First-principles data

trigonal Pd3Mg2Y (P-3m1, trigonal)
functional: DFT (r2SCAN)
total magnetic moment per atom: 0.00 μB/atom

hexagonal Th2GdSb3 (P63/mmc, hexagonal)
functional: r2SCAN+rVV10
bulk modulus K: 76 GPa

Mg3ZnS3Br2 (R3m), no spin
functional: r2SCAN+rVV10
atomic volume: 20.9 Å^3/atom

triclinic MnO2H (P1, triclinic)
functional: r2SCAN+U+rVV10
mass density: 3.96 g/cm^3
experiment: MnO2H (manganite, P21/c): density = 4.27 g/cm³ (specific gravity)

orthorhombic AlLiK2Sb2 (Ibam, orthorhombic)
functional: DFT (PBE)
atomic volume: 30.6 Å^3/atom

tetragonal Pt2NpGe2 (P4/nmm, tetragonal)
functional: DFT (r2SCAN)
mass density: 13.63 g/cm^3
decomposition energy (negative if stable): 50 meV per atom
crystal binding energy relative to isolated atoms: 5.51 eV per atom
DOS(E_F): 0.47 per eV per atom

trigonal CdB2O3F2 (P31m, trigonal)
functional: r2SCAN+D4
atomic volume: 9.2 Å^3/atom

tetragonal Cu2GdLiF8 (I422, tetragonal)
functional: DFT (r2SCAN)
E_f: -2.88 eV per atom